Calculated properties

low-density amorphous structure of InGaZnO$_{4}$ at 5.53 grams per cubic centimetre, O atom (neighbours Zn at 1.88 Å (which has 4 O), In at 2.07 Å (4 O), In at 2.18 Å (5 O); 3.01 Å from the defect) at an O vacancy holding one H (charge 0; as H on metal; the missing O was bonded to 4 In; nearest metals In at 2.1 Å, In at 2.2 Å, In at 2.6 Å, In at 2.7 Å and Ga at 3.6 Å) by LAK on r2SCAN geometries (remark: a learned potential made the glass; this form is never the stable one in HSE06) -> local s spin magnetization inside the PAW sphere 0.003 electrons, p-electron spin moment of the atom within its PAW sphere 0.057 electrons